First-principles data

At the r2SCAN+rVV10 level, CoGeTe3 (space group R-3) shows a mean atoms-in-molecules (AIM) basin volume for Co of 12.4 Å3, a mean atoms-in-molecules (AIM) basin volume for Ge of 20.3 Å3 and a mean atoms-in-molecules (AIM) basin volume for Te of 31.9 Å3.

At the r2SCAN+U level, Fe(SeO4)F (space group C2/c) shows a mean atoms-in-molecules (AIM) basin volume for Fe of 7.4 Å3, a mean atoms-in-molecules (AIM) basin volume for Se of 8.0 Å3, a mean atoms-in-molecules (AIM) basin volume for O of 15.1 Å3 and a mean atoms-in-molecules (AIM) basin volume for F of 14.2 Å3.

According to DFT-r2SCAN, LaRh4B4 (space group P4_2/n, no. 86) has a mean atoms-in-molecules (AIM) basin volume for La of 19.6 Å3, a mean atoms-in-molecules (AIM) basin volume for Rh of 15.7 Å3 and a mean atoms-in-molecules (AIM) basin volume for B of 8.2 Å3.

According to DFT-r2SCAN, SrZn3Ti4O12 (space group Im-3, no. 204) has a mean atoms-in-molecules (AIM) basin volume for Sr of 13.9 Å3, a mean atoms-in-molecules (AIM) basin volume for Zn of 9.5 Å3, a mean atoms-in-molecules (AIM) basin volume for Ti of 6.8 Å3 and a mean atoms-in-molecules (AIM) basin volume for O of 11.6 Å3.